{"formula": "Pt2Si", "sg": "I4/mmm", "xc": "MACE-MPA-0 (machine-learned potential)", "remark": "doubtful", "minimum optical phonon frequency ω_min at the Γ point (imaginary modes negative) [cm^-1]": 150.8}
{"formula": "cubic BaF2", "sg": "Fm-3m", "case": "+1.6% biaxial strain in the (110) plane", "xc": "DFT-PBEsol", "minimum optical phonon frequency ω_min at the Γ point (imaginary modes negative) [cm^-1]": 165.6, "lattice thermal conductivity (κ_xx + κ_yy + κ_zz)/3 at room temperature [W m⁻¹ K⁻¹]": 4.693, "average lattice thermal conductivity of the isotopically pure crystal at room temperature [W m⁻¹ K⁻¹]": 4.700, "lab value": "unstrained BaF2 (cubic, Fm-3m): thermal conductivity = 11.7 W/(m K) (286 K)"}